Simulation summary

CaCu2SiSe2Te2 [C2, #5] by PET-MAD-S 1.6 (machine-learned potential) => formation energy -0.62 eV/atom
Cd2Zn2S3Te [R3m] by hybrid DFT (HSE06) => theoretical band gap 0.52 eV
TaGeSi [Fdd2, #43], on the lattice of MoGeSi by hybrid DFT (HSE06) => theoretical band gap 0.00 eV; vs measured: unstrained TaGeSi (phase not stated): band gap 0 eV (metallic, no gap)
CaRuZn2 [P4/mmm, #123] by PBEsol+DMFT => largest lasting moment of a d shell in the paramagnet 0.121 μB, largest instantaneous moment of a d shell 1.344 μB, mass enhancement of the quasiparticles 1.132
Sn2Ge5C [Cmm2], +1.6% biaxial strain in the (100) plane by DFT (r2SCAN) => density of states within about 0.2 eV of the Fermi level 0.119 states/eV per atom, energy relative to the unstrained cell 5.537 meV/atom, mean in-plane stress, positive in tension 2.375 GPa
BeZnS2 [P-4m2, #115], +3% biaxial strain in the (001) plane, other dimensions held by WC => energy relative to the unstrained cell 16.37 meV/atom, mean in-plane stress, positive in tension 5.122 GPa
In7P3Bi2Sb2 [R3m, #160] by DFT (r2SCAN) => formation energy -0.18 eV/atom
LiSr2O6I [R-3, #148] by SevenNet-l3i5+D3(BJ) (machine-learned potential) => lowest optical phonon at the zone centre (negative if imaginary) 29.69 cm⁻¹
hexagonal CrSi2, -3% biaxial strain in the (0001) plane by rSCAN => theoretical smallest direct gap 0.907 eV; vs measured: unstrained CrSi2 (P6222): smallest direct gap 0.67 eV (optical absorption)
Ti3Mo2 [R-3m, #166] by r²SCAN-L => formation energy -0.11 eV/atom
SnPt2Se6 [P-3m1, #164] by r²SCAN+D3(BJ)+SOC => volume 22.8 Å³/atom
Cu4AgIn [Cmmm] by MACE-MPA-0 (machine-learned potential) => volume 14.6 Å³/atom
NbTeSe4 [C2/c, #15] by HSE06+D3(BJ) => theoretical band gap 0.00 eV
BeHgS2 [Cm], +1.5% biaxial strain in the (001) plane by DFT (PBEsol) (remark: doubtful) => mean electronic relative permittivity 7.534, long-wavelength refractive index (mean over directions) 2.745
CaNi2As2 [I4/mmm, #139], on the lattice of CaRu2As2 by DFT (r2SCAN) => resistivity times mean free path, ρλ (along c) 12.93 10⁻¹⁶ Ω m²
Sn2SiS2Se4 [P3m1, #156], at 1 GPa by HISS => theoretical smallest direct gap 1.668 eV
LiCuInGaTe4 [I-4] by hybrid DFT (HSE06) => volume 30.1 Å³/atom
ZrSe5 [Cmcm], -2.4% uniaxial strain along [001] by rVV10 => volume 26.7 Å³/atom
TiF [R-3m, #166], -2% biaxial strain in the (0001) plane by HSE06+D3(BJ) => theoretical band gap 0.00 eV
LuTaSe4 [P2/c, #13], -3% uniaxial strain along [010], other dimensions held by hybrid DFT (HSE06) (remark: without LO-TO splitting) => highest zone-center phonon frequency 280 cm-1
Ba2SbZnN [P4/mmm, #123] by optB88-vdW => lowest optical phonon at the zone centre (negative if imaginary) 40.16 cm⁻¹
Cs2FeF5 [P4/mmm, #123] by HISS => transverse speed of sound in a polycrystal 1.831 km/s, elastic Debye temperature 216.0 K
MgNi2In [P4/mmm] by DFT (PBEsol) => volume 14.2 Å³/atom
Pd2Ni3Sn2 [R-3m] by HISS+SOC => density of states within about 0.2 eV of the Fermi level 0.359 states/eV per atom